Simulation summary

1. 6-cation-layer unsupported (101) slab of anatase TiO₂ (space group I41/amd), 2×1, bare, 2 Y for Ti and 1 O vacancy per cell (39 Å²), dopants in the cation layer just beneath the outermost one: r2SCAN+rVV10 (remark: not checked against measurements) average change in bond vectors upon doping, cation layer 1 counted from the surface near the dopants 0.42 angstrom, average change in bond vectors upon doping, cation layer 2 counted from the surface near the dopants 0.78 angstrom, average change in bond vectors upon doping, cation layer 3 counted from the surface near the dopants 0.27 angstrom, average change in bond vectors upon doping, cation layer 4 counted from the surface near the dopants 0.07 angstrom, average change in bond vectors upon doping, cation layer 5 counted from the surface near the dopants 0.03 angstrom, average change in bond vectors upon doping, cation layer 6 counted from the surface near the dopants 0.01 angstrom
2. SnF₄ bulk (I4/mmm), etch reaction SnF4(s) + H2O(g) → SnF3(OH)(g) + HF(g): RPBE//r2SCAN+rVV10 (remark: only r2SCAN+rVV10 has a lab check's verdict) overall reaction energy, normalised to the number of atoms removed 0.52 eV
3. pristine (101̄0) facet of β-phase Si₃N₄, C atom (bonded to 3 H and Si; C-Si 1.87 Å) of intact adsorbed SiMe3(NMe2), surface concentration Γ = 0.76 nm⁻²: r2SCAN+rVV10 (remark: a bond of the surface opens) bonded C–H distance 1.09 angstrom, height h above the top non-H atom of the adsorbate-free slab 5.1 angstrom
4. gaseous BCl3, name: boron trichloride: G0W0@ωB97X-D3(BJ)//ωB97X-D3(BJ) (remark: not checked against measurements) binding energy of occupied level 6 counted down from the HOMO, degenerate levels counted once 25.9 eV, binding energy of occupied level 7 counted down from the HOMO, degenerate levels counted once 27.2 eV
5. wurtzite AlN (P63mc), S on N's site next to Ti on Al's site, charge 0, spin 1, about C3v symmetry, nucleus: Ti with 4 N at 2.04 to 2.42 Å and 1 S at 2.35 Å, part of the defect and with the most spin: DD-PBE0 on HSE06 geometries (remark: transition-metal guests' couplings missed their lab check; much of the isotropic part may be the PAW potential's error; the orbital term is left out, and may be large) ⁴⁷Ti isotropic hyperfine coupling constant 29.6 MHz
6. the reaction CHCHCCH(O)CH2CH2CC* + O* → CHCHCCH(O)CH2CHCC* + OH* on Rh(100): harmonic transition-state theory on r2SCAN+rVV10//rev-vdW-DF2 (remark: the same calculation in rev-vdW-DF2 missed its lab check on barriers) log10 k_fwd (s⁻¹ per site, unit coverages) at 200 °C 0.0, log10 k_fwd (s⁻¹ per site, unit coverages) at 300 °C 2.2, log10 k_fwd (s⁻¹ per site, unit coverages) at 400 °C 3.8, common logarithm of the rate constant of the back reaction in s⁻¹ per site, at 300 °C and unit coverages 6.7
7. diamond cubic Si (#227), Se(Si)-Se(Si), charge +1, spin 1/2, about D3d symmetry, nucleus: Si with 4 Si at 2.35 to 2.37 Å, 2.35 Å from the atom with the most spin, mean of 12 alike: DD-PBE0 on HSE06 geometries (remark: probably depends on the cell's size; sensitive to the k-mesh; the isotropic part lacks core polarization) A_iso(²⁹Si) 3.11 MHz, anisotropic part b of the silicon-29 hyperfine interaction (where A∥ = a + 2b) -0.30 MHz
8. α-Ge, Tc(Ge), lowest formation energy configuration for each q: HSE06 (remark: a charge isn't stable at this strain) ΔEf at +2% biaxial strain in the (001) plane, lowest-energy defect orientation, q = 0 -17 meV
9. (MeCp)PtMe3 on the bare (0001) face of Ru, 0.99 intact molecules per nm²: r2SCAN+rVV10 (remark: partly dissociated, with a bond stretched by over 18%; at best metastable, as a reacted form is lower in r2SCAN+rVV10) net charge of the adsorbed species by Bader partitioning -1.00 e, Φ(with adsorbate) − Φ(without adsorbate) -1.16 eV
10. HfO₂ (#29), V(O)-Zr(Hf), charge +1, spin 1/2, on the O site with 3 Hf at a mean 2.10 Å, about C1 symmetry, nucleus: O with 3 Hf at 2.13 to 2.27 Å and 1 Zr at 2.16 Å, 2.16 Å from the atom with the most spin: r2SCAN on HSE06 geometries (remark: the electron may be partly the host's own) oxygen-17 quadrupole coupling constant (QCC) -1.24 MHz, ∫(ρ↑ − ρ↓) dV over the atom's Voronoi cell 0.015 electrons
11. the gas-phase silylation NbH3Cp2 + Si2H6 → NbH2(SiH3)Cp2 + SiH4: ωB97X-D3(BJ) interatomic distance R(Nb-Si) of the newly created bond in the first product 2.55 angstrom, Mayer bond order (MBO) of the newly formed Nb–Si bond in the first product 0.87, q_Hirshfeld(Nb) in product 1 0.39 e, new Si–H bond length in the second product 1.48 angstrom, BO_Mayer(Si–H) of the new bond in product 2 0.96, q_Hirshfeld(Si) in product 2 0.29 e
12. amorphous ternary oxide containing indium and zinc in a mole ratio of 1 to 1, O atom (of a hydroxyl; neighbours In at 2.19 Å (which has 5 O), In at 2.27 Å (6 O), In at 2.29 Å (6 O); H at 0.987 Å; 0.99 Å from the defect) at interstitial H (charge +1; as a hydroxyl; nearest metals In at 2.6 Å, In at 2.7 Å, In at 2.8 Å, Zn at 3.0 Å and In at 3.1 Å): r2SCAN with a full core hole (remark: such values missed their lab check; a learned potential made the glass) defect-induced shift of the same atom's O K-edge onset 2.02 eV, O K-edge XAS centroid shift vs. the same atom in the defect-free structure 1.34 eV
13. monoclinic Al7BN8 (Cm), Bi at the Al position, ordered-alloy cell, site 4b, N coordination number 4, mean interatomic distance to these N atoms 1.88 Å: r2SCAN nearest-neighbour Bi–N distance, charge state -2 2.19 angstrom, Bi off-site displacement, q = -2 0.26 angstrom
14. MoO₂I₂(ads) → MoO₂I(ads) + I(ads) on Si-terminated Mo₅Si₃(110): RPBE//rev-vdW-DF2 (remark: close to its periodic image, so may depend on the cell's size; it probably has a faster way to split; no saddle, as the path falls straight to the products) forward barrier on the proposed reaction coordinate, measured from the adsorbed reactant 0.28 eV, barrier along the proposed path, relative to the gas-phase reactant -1.22 eV
15. NbC (#225), N trapped at a vacancy of Nb, N adjacent to 5 Nb, with C of the host shifted off the regular lattice sites: r2SCAN+rVV10 on rescaled r2SCAN geometries (remark: not checked against measurements) interstitial N–vacancy binding energy without zero-point correction (positive = attractive) 3.75 eV, trapping energy of interstitial nitrogen at the vacancy (positive if trapping is favourable, including r2SCAN zero-point energy) 3.80 eV
16. bilayer of H-WSeTe (Se-W-Te from the bottom) on H-WSeTe (Te-W-Se from the bottom) sliding from AbA BaB to AbA CbC stacking, site order: bottom to top, uppercase = anion: optB86b-vdW (remark: not checked against measurements) cell parameter a (kept at the isolated-layer value) 3.410 angstrom
17. surface reaction CH₃C(CH)NC(CH₂)NC(CH₂)CH₃* → CH₃C(CH)NC(CH₂)NC(CH₂)CH₂* + H* over η2-CuAl(001) (Al/Cu termination, b < c < a setting): RPBE//rev-vdW-DF2 barrier height from the adsorbed reactant to the transition state 1.22 eV
18. adsorbate-free In₂O₃(111) in the bixbyite structure, surface In atom (bonded to 4 O, and to Cl of the adsorbate; 0.9 Å below the adsorbate-free surface's top heavy atom) beside reacted TaCl5 (split into Cl4Ta (on In and O) and Cl (on In)), surface concentration Γ = 0.56 nm⁻²: r2SCAN on r2SCAN+rVV10 geometries (remark: other products may be lower) ground-state QTAIM charge of In 1.85 e, Bader charge on core-ionised In, counting the hole's positive charge 2.24 e
19. HfZrO₄ (#7), Ta(Hf)-Sr(Hf), polar orthorhombic phase, Hf and Zr in alternate (001) planes, charge -2, spin 1/2, about C1 symmetry, nucleus: Ta with 7 O at 2.02 to 2.33 Å, part of the defect and with the most spin: DD-PBE0 on HSE06 geometries (remark: transition-metal guests' couplings missed their lab check; much of the isotropic part may be the PAW potential's error; the PAW potential made test molecules' isotropic parts too large; the orbital term is left out, and may be large; the isotropic part lacks core polarization) isotropic hyperfine coupling constant of ¹⁸¹Ta -523 MHz
20. NbN (#225), stretched along [111] with all other stress components relaxed to a constant 4 GPa hydrostatic pressure, stress and strain in excess of their hydrostatic values: r2SCAN (remark: in r2SCAN the structure is unstable, or nearly so, even before it's strained) σ_true (tension, ε = 15%) 25.9 GPa, σ_true (tension, ε = 17.5%) 33.2 GPa, σ_true (tension, ε = 20%) 41.4 GPa, σ_true (tension, ε = 22.5%) 50.0 GPa, σ_true (tension, ε = 25%) 58.7 GPa, σ_true (tension, ε = 27.5%) 66.8 GPa
21. bond-breaking step MoBr₄* → MoBr₃* + Br* on zinc-precovered molybdenum (110), 14.3 Zn nm⁻², cell cross-section 1.12 nm^2: harmonic transition-state theory on rev-vdW-DF2 (remark: this method missed its lab check on clean surfaces' barriers; may be too fast, as any rise to the separated fragments isn't counted) log10 kf(200 °C) in s⁻¹ 8.2, log10 kf(300 °C) in s⁻¹ 9.1, log10 kf(400 °C) in s⁻¹ 9.7, log10 of the fraction of gas-phase collisions with the surface that lead to reaction at 300 °C 0.0
22. P42/nmc tetragonal HfO₂, Gd on 12.5% of cation sites, compensating O vacancies on 3.12% of O sites, film constrained in plane to the (111) net of the polar phase, biaxially strained by +2%, own lowest-energy orientation, alloy modeled by one Hf₂₈Gd₄O₆₂ SQS: HSE06 on r2SCAN+rVV10 geometries (remark: not checked against measurements; the tetragonal cell is distorted, and is tetragonal only on average; 4f levels left out) calculated Eg (counting any defect levels) 5.9 eV
23. amorphous ternary oxide containing indium and gallium in a mole ratio of 3 to 1, O atom (bonded to 1 In and 2 Ga at 1.85 to 2.14 Å), pristine, quenched model 7: HSE06 on r2SCAN geometries (remark: such values missed their lab check; a learned potential made the glass) nuclear quadrupole coupling constant C_Q of ¹⁷O 5.44 MHz
24. wurtzite GaN, Si(Ga)-Mn(Ga), charge 0, Cs symmetry, atom: the defect's Si, with 4 N as neighbours: r2SCAN highest local vibrational mode (LVM) frequency with only this atom allowed to move 562 cm-1, Einstein wavenumber along the intermediate principal axis (all other atoms fixed) 536 cm-1, lowest principal Einstein frequency of the atom with the rest of the lattice held fixed 522 cm-1
25. reaction Zr(CH3)2Cp2(g) + 2 SiH3N(CH3)2(g) → ZrSi2(s) + 2 CH3NCH2(g) + 6 C2H4(g): r2SCAN+rVV10//rev-vdW-DF2 (remark: this method missed its lab check, putting depositions too far uphill) electronic reaction energy ΔEr 4.41 eV, reaction free energy ΔG(T = 200 °C, pi = 1 bar for each gas) 0.79 eV, reaction free energy ΔG(T = 300 °C, pi = 1 bar for each gas) 0.03 eV, reaction free energy ΔG(T = 400 °C, pi = 1 bar for each gas) -0.72 eV
26. reaction Ir(EtCp)(chd)* + H* → Ir(chd)* + EtCpH* on Ir(211) precovered with 5.5 H per nm², 1.82 nm² cell, EtCpH: 1-ethylcyclopentadiene, chd: 1,3-cyclohexadiene: r2SCAN+rVV10//rev-vdW-DF2 (remark: the same calculation in rev-vdW-DF2 missed its lab check on clean surfaces' barriers; the clean surface's cell may differ in width; the clean surface's value is doubtful) difference in gas-referenced transition-state energy between the covered and clean surfaces (covered − clean) 1.37 eV
27. reaction Ti(N(CH3)2)2Cl2* → Ti(CH3NCH2)(N(CH3)2)Cl2* + H* on Al-terminated γ-TiAl(110) precovered with 3.7 CH3CH(CH2)CH3 per nm², cell cross-section 1.37 nm^2: r2SCAN+rVV10//rev-vdW-DF2 (remark: the same calculation in rev-vdW-DF2 missed its lab check on clean surfaces' barriers; the barrier may be too high, as the path starts above the reactants' lowest state; the surface itself rearranges; the energy of spin polarization is rev-vdW-DF2's; the layer rearranges into a higher form than its reference, and a lower one may exist; may include a further rebuilding of the surface; the slab's lower magnetic state isn't used) TS energy vs. gas-phase reactant 1.57 eV
28. monoclinic ZrO₂, Hf(Zr)-Ge(Zr), charge +1, spin 1/2, about C1 symmetry, nucleus: Ge with 6 O at 1.85 to 2.15 Å, part of the defect, 2.88 Å from the atom with the most spin: DD-PBE0 on HSE06 geometries ⁷³Ge NQCC (eQV_zz/h) -21.5 MHz, ∫(ρ↑ − ρ↓) dV over the atom's Voronoi cell -0.003 electrons
29. amorphous SiO2 with 4.1 OH per nm², band of the antisymmetric deformation of CH3 bonded to Si (4 modes per cell) at the reacting site after the step O-H* + SiMe3(NC4H8) → O-SiMe2(NC4H8)* + CH4, 1.5 nm² cell: r2SCAN+rVV10 (remark: such values missed their lab check in r2SCAN+rVV10; one small patch, and a learned potential made the glass; the product may have lower forms) intensity-weighted centroid of the harmonic frequencies 1444 cm-1, harmonic frequency with H replaced by D 1041 cm-1
30. O vacancy near the amorphous La₂O₃/amorphous HfO₂ interface, d = 4.1 Å from interface 2 into a-HfO₂, local coordination 3 × Hf: HISS (remark: one site in one model; a nearby site is lower; a lower state of another sort isn't counted; a lower structure may be missing; the same calculation in HSE06 missed its lab check) defect level (+2/+1) above EV of a-La₂O₃ 3.34 eV
31. epitaxial Al₀.₂₅Ga₀.₇₅N constrained to the in-plane lattice of its GaN(0001) substrate, N atom (bonded to 4 Ga at 1.95 to 2.00 Å; 3.1 Å from the defect's centre; 6.2 Å into the GaN from the interface at the N face (000-1) of GaN) at an N vacancy (charge 0; spin moment 1 μB; 6.2 Å into the GaN from the interface at the N face (000-1) of GaN) in a stack: PBEsol ΔSCF on HSE06 geometries (remark: atoms' shifts narrowly missed their lab check; one small model of the interface; the alloy is an ordered stand-in; the mean of any spin-split line) N 1s XPS chemical shift relative to the average binding energy inside defect-free GaN 0.00 eV
32. Al(N(CH₃)₂)(CH₃O)/Al-terminated D0₂₃-ZrAl₃(110): rev-vdW-DF2 net charge of the adsorbed species by Bader analysis -0.75 e, change in work function due to adsorption of one adsorbate per 1.47 nm² -0.75 eV, highest unscaled harmonic adsorbate frequency ω_max 3008 cm-1